AsGeLa2Pd2 [P-6m2, No. 187], at 1 GPa
functional: HSEsol+SOC
V/N: 21.9 A^3/atom